When an O atom (bonded to 3 Ga at 1.85 to 1.91 Å) in amorphous In-Ga-Zn oxide (In:Ga:Zn = 1:2:1) (defect-free, quenched sample 1) is calculated with HSE06 on r2SCAN geometries (remark: such values missed their lab check; a learned potential made the glass), the ¹⁷O NMR quadrupolar coupling parameter C_Q is 4.60 MHz.